First-principles data

InGaZnO4 (amorphous), Zn atom (bonded to 4 O; 3.71 Å from the defect) at an O vacancy (charge 0; the missing O was bonded to 1 In, 1 Ga and 1 Zn; nearest metals In at 1.4 Å, Ga at 1.6 Å, Zn at 2.3 Å, Zn at 2.8 Å and Zn at 3.0 Å)
functional: r2SCAN
remark: not checked against measurements; a learned potential made the glass; with the core hole its sign may differ
initial-state Zn 1s binding-energy shift (relative to its element's mean in the defect-free film): 0.35 eV
initial-state Zn 1s binding-energy shift (relative to the same atom without the defect): 0.14 eV

SiO2 (amorphous, free surface OH: 1.4 nm⁻²), etch step (*O)2SiF2 + Cl2(g) → (*O)SiClF2 + *OCl (Cl2 breaking the Si-O back bond; once the site has reacted with 1 HF), central Si with r(Si–F) = 1.58, 1.58 Å and r(Si–O) = 1.59, 1.60 Å before reaction, scissile bond 1.59 Å, A_cell = 1.45 nm²
functional: r2SCAN+rVV10
remark: one patch of a glass that a learned potential made; one site of one small amorphous model; the surface is metastable, as it has a lower form
highest occupied level of the slab (before the step, relative to vacuum): -8.13 eV
lowest unoccupied level of the slab (before the step, relative to vacuum): -2.26 eV
change in the cell's outward dipole (at the transition state, from the surface before the step): 0.18 e Å

amorphous Al2O3 with 7.2 OH per 100 Å² of surface, inhibitor layer of butanal (bound by butanal → C4H8O*), grafting density 0.9 molecules/nm², 1.11 nm² simulation cell
functional: r2SCAN+rVV10
remark: one patch of a glass that a learned potential made; the slab has a lower form; this layer may not form
fraction of the surface covered by the molecules' van der Waals spheres: 0.27
diameter of the widest opening: 7.6 Å
mean height of the molecules' top atoms above the surface: 3.4 Å

amorphous HfO2 with 6.7 OH per 100 Å² of surface, butylamine adsorbed, simulation cell cross-section 1.19 nm²
functional: transition-state theory on rev-vdW-DF2//r2SCAN+rVV10
remark: not checked against measurements; one patch of a glass that a learned potential made
Arrhenius activation energy of molecular desorption (250 °C): 1.18 eV
log10 of the rate constant of molecular desorption in s⁻¹ (150 °C): 4.2
log10 of the rate constant of molecular desorption in s⁻¹ (250 °C): 6.9
log10 of the rate constant of molecular desorption in s⁻¹ (350 °C): 8.7
log10 of the rate constant of molecular desorption in s⁻¹ (450 °C): 10.0

SiC* on Si-terminated NbSi2(10-12)
functional: rev-vdW-DF2
remark: this method missed its lab check
formation energy (against CH4(g), SiH4(g) and H2(g)): 0.55 eV

dissociation step PO(a) → O(a) + P(a) on Ni2Si(100) (δ phase, Ni termination, b < a < c)
functional: harmonic transition-state theory on optB88-vdW//rev-vdW-DF2
remark: the same calculation in rev-vdW-DF2 missed its lab check on barriers; the surface itself rearranges
log10 of the backward rate constant in s⁻¹ (300 °C, per site at unit coverages): 6.5

gas-phase reaction Sc(hfac)3 → Sc(hfac)2 + hfac, hfac: hexafluoroacetylacetonato
functional: a collision-limit estimate on PBE0-D3(BJ)
remark: not checked against measurements; the functionals disagree widely
log10 of an upper bound on the high-pressure rate constant in s⁻¹ (200 °C): -25.5
log10 of an upper bound on the high-pressure rate constant in s⁻¹ (300 °C): -17.3
log10 of an upper bound on the high-pressure rate constant in s⁻¹ (400 °C): -11.5

titanium trialuminide (TiAl3) (No. 139), Ga_Ti
functional: RPBE on r2SCAN geometries
remark: not checked against measurements
solution energy (against bulk Ga and bulk Ti): 2.31 eV

clean Si(001)-(2×1) surface, band of the As-H stretch of AsH2 bonded to Ge (the lower in wavenumber of 2 such; one mode per cell) at the reacting site after the step AsH3(g) → AsH2* + H* (at neighbouring atoms of two dimers in one row (bare Ge and bare Ge)), supercell cross-section 2.4 nm²
functional: r2SCAN+rVV10
remark: the product may have lower forms
harmonic wavenumber: 2120 cm-1
anharmonic wavenumber (Morse estimate): 2036 cm-1
harmonic wavenumber with D in place of H: 1509 cm-1

BH2 adsorbed on the Ru(0001) surface precovered with 5.9 × 10^14 Cl atoms/cm², cell cross-section 1.02 nm^2
functional: RPBE//rev-vdW-DF2
remark: the same calculation in rev-vdW-DF2 missed its lab check on clean surfaces
formation energy (against BH3(g) and H2(g)): -1.53 eV
change in adsorption energy from the clean surface (positive if weaker): 0.24 eV

adsorbate-free Mo(110), C atom (in C12H11Mo; bonded to H and 2 C, and to 2 Mo of the surface) of reacted Mo(C6H6)2 (split into C12H11Mo (on Mo) and H (on Mo)), adsorbate coverage of 0.89 per nm²
functional: r2SCAN on r2SCAN+rVV10 geometries
remark: other products may be lower
Bader charge of C (ground state): -0.31 e
Bader charge of C (with the core hole, counting its charge): -1.28 e
adsorbate's gain of Bader electrons with the core hole (which overstates the charge transfer): 0.88

gas-phase release of a singly charged chlorine cation from RuCl3Br⁺ to form RuCl2Br
functional: ωB97M-V//ωB97X-D3(BJ)
remark: not checked against measurements
dissociation energy at 0 K: 5.71 eV